Computed values

When triclinic Pt2Se2ClF3 in #1 is calculated with LDA, the formation energy is -1.00 eV/atom.

When hexagonal PdAgH3 in #194 is calculated with HSE06, the bulk modulus B0 is 69 GPa.

We ran r2SCAN on orthorhombic YLa3C8 in #71 and found that its formation energy is -0.39 eV/atom.

We ran HSE06 on wurtzite MgSe in #186 (-3% biaxial strain in the (10-10) plane) and found that its unit cell dimension c is 6.609 Å, its density is 3.350 g/cm³, its mean nearest-neighbor separation is 2.552 Å, its minimum first-shell distance around Mg is 2.552 Å, its distance from Mg to its farthest first-shell neighbor is 2.568 Å and its out-of-plane strain normal to (10-10) is 3.130 %. When unstrained MgSe (hexagonal, P63mc) is measured, a = 4.145, c = 6.723 Å. When unstrained MgSe (rock salt, Fm-3m) is measured, the density is 4.2 g/cm³.